FePt3Ga in C2/c, (100) surface, 6.5 Å film by DFT-r2SCAN -> work function 4.95 eV
SrSn2Ge2 in P-3m1, (11-20) surface, 9.6 Å film by DFT-r2SCAN -> work function 3.84 eV
Mn3Pt2Ni5 in Pmmm, (110) surface, 6.3 Å film by DFT-HSE06 (remark: doubtful: the k-mesh, or the interpolation on it, may be too coarse) -> work function 4.39 eV
Ca2Mg3Ag(10-10) surface in No. 194, 10.5 Å thick film by DFT (LDA) -> work function 3.18 eV
MgZr, slab model of the (001) surface, ≈10-Å-thick layer, film plane {100} in the underlying cubic frame, outermost Mg exchanged for Zn by DFT-r2SCAN -> work function 3.79 eV
LaPdZnGe2(100) surface in No. 119, 6.3 Å thick film by MS-PBEl (remark: doubtful: the cell's symmetry or starting geometry may have kept it from a lower structure) -> work function 3.88 eV
BaRuIrAs2, slab model of the (100) surface, thickness t ≈ 8 Å by DFT-PBEsol -> work function 3.94 eV
HfTa2C2(010) surface in No. 71, 8.6 Å thick film by DFT (LDA) -> work function 4.10 eV
Ni2CuAl in I-4m2, (100) surface, 3.6 Å film by DFT-r2SCAN -> work function 4.48 eV
BaZn2Si2(100) surface in No. 139, 6.7 Å thick film by DFT-HSE06 -> work function 3.45 eV
Sc5S2(110) surface in No. 15, 11.0 Å thick film by DFT-r2SCAN -> work function 3.19 eV
VRhSb(110) surface in No. 216, 10.6 Å thick film by DFT (LDA) -> work function 4.42 eV
La3In2Ge, (10-10) film, about 9 Å thick (on the ordered crystal's own axes) by DFT-r2SCAN -> work function 3.06 eV
CaY2Au2CuIn3(110) surface in No. 38, 5.4 Å thick film by DFT-PBEsol -> work function 3.52 eV
ScNb2B4(100) surface in No. 71, 7.8 Å thick film by DFT-HSE06 -> work function 3.89 eV
La3Ni2Ge2(010) surface in No. 71, 8.6 Å thick film by r2SCAN+rVV10 -> work function 2.81 eV